[DFT (r2SCAN)] monoclinic hafnium oxide, C–La complex (C_O–La_Hf), 3-coordinate O site, mean O–Hf bond length 2.08 Å, spin-only moments 0 μB (charge +3) and 1 μB (charge +2) (remark: it has rearranged away from the named sites; the host also self-traps holes; such energies were too low in their lab check): vertical photoluminescence energy for hole capture at charge +2 = 0.77 eV, vertical absorption energy for exciting a valence band electron to the defect at charge +3 = 3.43 eV
[hybrid DFT (HSE06)] α-quartz silica (P3221), Hf–F complex (Hf_Si–F_i), spin magnetic moments of 0 and 1 μB in charge states +1 and 0, respectively, metastable in charge state 0 (remark: it has rearranged away from the named sites; the same atoms are lower as another defect; such energies were too low in their lab check): vertical emission energy for radiative electron capture at charge state +1 = 0.24 eV, vertical absorption energy for exciting a valence band electron to the defect at charge +1 = 7.58 eV
[DD-r2SCAN] baddeleyite (zirconia), N substituting for O (N_O), 3-coordinate O site, mean O–Zr bond length 2.09 Å, spin-only moments 0 μB (charge +3) and 1 μB (charge +2), charge +3 in a higher-lying local minimum (remark: one charge is never the lowest (negative U); a lower electronic state was found; such values missed their lab check): vertical emission energy for radiative electron capture at charge state +3 = 3.69 eV
[DFT (r2SCAN)] A-type lanthanum oxide, C substituting for O (C_O), spin magnetic moments of 0 and 1 μB in charge states +4 and +3, respectively, metastable in charge state +4 (remark: one charge is never the lowest (negative U); such energies were too low in their lab check): vertical emission energy for radiative electron capture at charge state +4 = 1.13 eV, vertical defect-to-conduction-band transition energy, initial charge +3 = 3.52 eV
[hybrid DFT (HSE06)] 4H-SiC (P63mc), As on Si's site next to Cl on C's site, on the hexagonal site of C and the hexagonal site of Si, net spin 1 μB at charge +1 and 0 μB at charge 0 (remark: depends on the cell's size; such energies were too low in their lab check): vertical emission energy for radiative electron capture at charge state +1 = 0.28 eV, vertical defect-to-conduction-band transition energy, initial charge 0 = 1.08 eV, vertical photoluminescence energy for hole capture at charge 0 = 2.06 eV, vertical absorption energy for exciting a valence band electron to the defect at charge +1 = 2.86 eV
[DD-r2SCAN] cubic diamond (C), Mn on C's site, net spin 1 μB at charge 0 and 0 μB at charge -1 (remark: such values missed their lab check): vertical emission energy for radiative electron capture at charge state 0 = 2.33 eV, vertical defect-to-conduction-band transition energy, initial charge -1 = 2.40 eV, vertical photoluminescence energy for hole capture at charge -1 = 3.19 eV, vertical absorption energy for exciting a valence band electron to the defect at charge 0 = 3.26 eV
[DD-r2SCAN] α-alumina (R-3c), C substituting for Al (C_Al), net spin moment: 2 μB for charge +3, 1 μB for charge +2 (remark: such values missed their lab check): vertical emission energy for radiative electron capture at charge state +3 = 7.21 eV, vertical absorption energy for exciting a valence band electron to the defect at charge +3 = 2.94 eV
[hybrid DFT (HSE06)] wurtzite AlN (P63mc), P on N's site, net spin 1 μB at charge +1 and 0 μB at charge 0 (remark: such energies were too low in their lab check): vertical emission energy for radiative electron capture at charge state +1 = 3.83 eV, vertical defect-to-conduction-band transition energy, initial charge 0 = 5.34 eV, vertical photoluminescence energy for hole capture at charge 0 = 0.25 eV, vertical absorption energy for exciting a valence band electron to the defect at charge +1 = 1.77 eV